Simulation summary

| Crystal | Symmetry | Functional | Result | lab value |
|---|---|---|---|---|
| monoclinic C6H20Cl2N4O4S | C2/c, No. 15 | r²SCAN+rVV10 shifted to the HSE06 gap | n(589 nm) at 31° from c 1.57; nb(589 nm) 1.61; real part of the refractive index at 589 nm with the electric field 31° off the a axis 1.62 | - |
| trigonal Sn2TeS6 | P-31m, No. 162 | r²SCAN+rVV10 shifted to the HSE06 gap | RI at 589 nm (polarization ⊥ c) 4.72; real part of the refractive index for E ∥ c at 589 nm 3.50 | - |
| monoclinic NiMn5O12 | C2/m, No. 12 | r²SCAN+U+rVV10 shifted to the HSE06 gap | refractive index at 589 nm normal to the ab plane 2.31; nb(589 nm) 2.95; refractive index na at 589 nm 2.95 | - |
| trigonal IrCdTlH6 | P312, No. 149 | r²SCAN shifted to the HSE06 gap | RI at 589 nm (polarization ⊥ c) 2.43; real part of the refractive index for E ∥ c at 589 nm 2.47 | - |
| CaCr2O7 | P21 | r²SCAN shifted to the HSE06 gap | n(589 nm) at 26° from c 1.98; nb(589 nm) 2.00; real part of the refractive index at 589 nm with the electric field 11° off the a axis 2.02 | - |
| triclinic Zr2MoO6 | P-1, No. 2 | r²SCAN+U shifted to the HSE06 gap | real part of the refractive index at 589 nm with the electric field 30° off the b axis 2.36; n(589 nm) at 23° from c 2.52; real part of the refractive index at 589 nm with the electric field 13° off the a axis 2.92 | - |
| monoclinic CsTlNpSe3 | P21/m, No. 11 | r²SCAN+rVV10 shifted to the HSE06 gap | real part of the refractive index at 589 nm with the electric field 16° off the a axis 2.74; nb(589 nm) 3.20; n(589 nm) at 23° from c 3.32 | - |
| orthorhombic Gd3ScO6 | Cmc21, No. 36 | r²SCAN shifted to the HSE06 gap | refractive index na at 589 nm 2.04; nb(589 nm) 2.02; real part of the refractive index for E ∥ c at 589 nm 2.07 | - |
| rhombohedral FrPaBr6 | R-3m, No. 166 | r²SCAN+rVV10 shifted to the HSE06 gap | RI at 589 nm (polarization ⊥ c) 1.91; real part of the refractive index for E ∥ c at 589 nm 1.90 | - |
| SrZnAsH | P4/nmm | r²SCAN shifted to the HSE06 gap | RI at 589 nm (polarization ⊥ c) 3.19; real part of the refractive index for E ∥ c at 589 nm 3.07 | - |
| rhombohedral AuCrS2 | R3m, No. 160 | r²SCAN shifted to the HSE06 gap | RI at 589 nm (polarization ⊥ c) 3.76; real part of the refractive index for E ∥ c at 589 nm 4.40 | - |
| monoclinic Ag2Mg(CO3)2 | C2/m, No. 12 | r²SCAN shifted to the HSE06 gap | n(589 nm) at 20° from c 1.69; nb(589 nm) 1.87; real part of the refractive index at 589 nm with the electric field 11° off the a axis 1.89 | - |
| trigonal LaGa(PO4)2 | P-3, No. 147 | r²SCAN shifted to the HSE06 gap | RI at 589 nm (polarization ⊥ c) 1.71; real part of the refractive index for E ∥ c at 589 nm 1.72 | - |
| monoclinic C8H4N4S2 | P21/c, No. 14 | r²SCAN+rVV10 shifted to the HSE06 gap | real part of the refractive index at 589 nm with the electric field 15° off the a axis 1.76; n(589 nm) at 23° from c 2.24; nb(589 nm) 2.38 | - |
| triclinic Ba2Fe(HP2O7)(P2O7) | P1, No. 1 | r²SCAN+U shifted to the HSE06 gap | real part of the refractive index at 589 nm with the electric field 38° off the b axis 1.69; n(589 nm) at 35° from c 1.72; real part of the refractive index at 589 nm with the electric field 48° off the a axis 1.73 | - |
| trigonal PuCuSbH | P3m1, No. 156 | r²SCAN shifted to the HSE06 gap | RI at 589 nm (polarization ⊥ c) 4.05; real part of the refractive index for E ∥ c at 589 nm 3.50 | - |
| triclinic C16H30N4O2S2 | P-1, No. 2 | r²SCAN+rVV10 shifted to the HSE06 gap | real part of the refractive index at 589 nm with the electric field 30° off the b axis 1.62; index of refraction at 589 nm almost perpendicular to the ab-plane 1.73; real part of the refractive index at 589 nm with the electric field 37° off the a axis 1.88 | - |
| triclinic C14H16O2 | P-1, No. 2 | r²SCAN+rVV10 shifted to the HSE06 gap | real part of the refractive index at 589 nm with the electric field 38° off the a axis 1.65; n(589 nm) at 36° from c 1.69; real part of the refractive index at 589 nm with the electric field 25° off the b axis 1.78 | - |
| orthorhombic Sr2CuF6 | Pba2, No. 32 | r²SCAN shifted to the HSE06 gap | refractive index na at 589 nm 1.45; nb(589 nm) 1.45; real part of the refractive index for E ∥ c at 589 nm 1.46 | - |
| Na3BP2O8 | C2/c | r²SCAN shifted to the HSE06 gap | refractive index at 589 nm normal to the bc plane 1.53; nb(589 nm) 1.53; real part of the refractive index for E ∥ c at 589 nm 1.54 | - |
| RbNa2NpCl6 | R3 | r²SCAN+rVV10 shifted to the HSE06 gap | RI at 589 nm (polarization ⊥ c) 1.64; real part of the refractive index for E ∥ c at 589 nm 1.65 | - |
| orthorhombic PbIBr (lead bromoiodide) | Pnma, No. 62 | r²SCAN+rVV10 shifted to the HSE06 gap | refractive index na at 589 nm 2.70; nb(589 nm) 2.83; real part of the refractive index for E ∥ c at 589 nm 2.65 | - |
| trigonal K2LiIrH6 | P-3m1, No. 164 | r²SCAN shifted to the HSE06 gap with spin–orbit coupling | RI at 589 nm (polarization ⊥ c) 1.76; real part of the refractive index for E ∥ c at 589 nm 1.81 | - |
| monoclinic Rb2PbTeS | P21/m, No. 11 | r²SCAN+rVV10 shifted to the HSE06 gap | real part of the refractive index at 589 nm with the electric field 25° off the a axis 2.38; n(589 nm) at 39° from c 2.71; nb(589 nm) 3.44 | - |
| CuZn2AlS4 | I-42m | r²SCAN shifted to the HSE06 gap | RI at 589 nm (polarization ⊥ c) 2.41; real part of the refractive index for E ∥ c at 589 nm 2.40 | - |
| Rb4Y3ScS8 | R-3m | r²SCAN+rVV10 shifted to the HSE06 gap | RI at 589 nm (polarization ⊥ c) 2.31; real part of the refractive index for E ∥ c at 589 nm 2.20 | - |
| monoclinic BaSn(AsO4)2 | C2/m, No. 12 | r²SCAN shifted to the HSE06 gap | refractive index at 589 nm for light polarized almost perpendicular to the bc plane 1.73; nb(589 nm) 1.73; n(589 nm) at 4° from c 1.79 | - |
| monoclinic La3Co2O9 | Cc, No. 9 | r²SCAN+U shifted to the HSE06 gap | nb(589 nm) 3.07; refractive index at 589 nm for light polarized almost perpendicular to the bc plane 3.22; n(589 nm) at 6° from c 3.55 | - |
| orthorhombic MgAl2O4 (magnesium aluminium oxide) | Cmcm, No. 63 | r²SCAN shifted to the HSE06 gap | refractive index na at 589 nm 1.74; nb(589 nm) 1.73; real part of the refractive index for E ∥ c at 589 nm 1.72 | MgAl2O4 (cubic spinel, Fd-3m): refractive index 1.72 (ceramic); MgAl2O4 (spinel, Fd-3m): refractive index 1.719 (at 589 nm, artificial) |
| BaCmCl5 | C2/c | r²SCAN+rVV10 shifted to the HSE06 gap | n(589 nm) at 42° from c 1.86; real part of the refractive index at 589 nm with the electric field 45° off the a axis 1.89; nb(589 nm) 1.90 | - |
| TlBi(SeO4)2 | R-3 | r²SCAN shifted to the HSE06 gap with spin–orbit coupling | RI at 589 nm (polarization ⊥ c) 2.00; real part of the refractive index for E ∥ c at 589 nm 2.02 | - |
| rhombohedral YInS2 | R3m, No. 160 | r²SCAN+rVV10 shifted to the HSE06 gap | RI at 589 nm (polarization ⊥ c) 3.11; real part of the refractive index for E ∥ c at 589 nm 3.26 | - |